First-principles data

Al2BaTe4 (space group P4/nbm, no. 125) | HSE06 | calculated band gap: 2.33 eV
Be16Zn15CaTe32 (space group I-4m2, no. 119) | HSEsol | calculated band gap: 2.50 eV
LiGeSbSe3 (space group P1) | HSE06 | calculated band gap: 0.64 eV
Ti2ON2 (space group Cmc21, no. 36) | HSE06 | calculated band gap: 3.27 eV
CrSrF4 (space group I4/mcm, no. 140) | r²SCAN | calculated band gap: 2.66 eV
NbTa2S6 (space group C2/m, no. 12) | r²SCAN | calculated band gap: 0.00 eV
PtSnO4 (space group P2/m) | DD-r²SCANH with spin-orbit coupling | calculated band gap: 1.85 eV
Al2TeO6 (space group P42/mnm, no. 136) | HSE06 | calculated band gap: 4.41 eV